DFT results

Q: What does r2SCAN+rVV10 give for BaAgTeF (P4/nmm)?
A: The mass density is 6.65 g cm⁻³, the energy relative to competing phases is -57 meV atom⁻¹ and the cohesive energy per atom is 4.41 eV per atom.

Task: estimate the r2SCAN meta-GGA result for interstitial F (F_i) in rhombohedral GdO2Sc (R-3m, no. 166).
Answer: change in total magnetic moment of the cell on adding one F atom 1 μ_B

Task: estimate the HSE06 hybrid DFT result for tetragonal InN4PZn2 (I-4, no. 82).
Answer: calculated band gap 2.78 eV

Task: estimate the r2SCAN meta-GGA result for hexagonal Th2Y (P-6m2, no. 187).
Answer: mass density 9.47 g cm⁻³, energy relative to competing phases 26 meV atom⁻¹, cohesive energy per atom 5.31 eV per atom and N(E_F) 1.24 per eV per atom

Q: What does HSEsol give for monoclinic Ca15Sb16Sr8Y (Cm, no. 8)?
A: The calculated band gap is 0.00 eV.

Q: What does r2SCAN meta-GGA give for a neutral vacancy on the Gd sublattice (V_Gd) in orthorhombic gadolinium scandate (GdScO3) (Pnma, no. 62)?
A: The change in total supercell magnetisation on introducing a vacancy is 6 μ_B.

Q: What does r2SCAN meta-GGA give for a (01-12) slab of trigonal Co3Fe2Ga (P-3m1, no. 164)?
A: The surface energy is 2.39 J m⁻².

Q: What does HSE06 hybrid DFT give for BaAg2SiTe4 (I222)?
A: The calculated band gap is 0.22 eV.

Q: What does r2SCAN meta-GGA give for interstitial He (He_i) in orthorhombic CuGa3Sc4 (Amm2, no. 38)?
A: The change in total magnetic moment of the cell on adding one He atom is -0.51 μ_B.

Task: estimate the r2SCAN meta-GGA result for hexagonal Co3Mn2Si (P63/mmc, no. 194).
Answer: bulk modulus K 165 GPa

Task: estimate the r2SCAN meta-GGA result for CoW23N48 (C2).
Answer: formation energy -0.21 eV per atom

Q: What does r2SCAN meta-GGA give for cubic As6Ir7Mg4 (Im-3m, no. 229)?
A: The mass density is 11.75 g cm⁻³, the energy relative to competing phases is 6 meV atom⁻¹, the cohesive energy per atom is 4.85 eV per atom and the N(E_F) is 0.35 per eV per atom.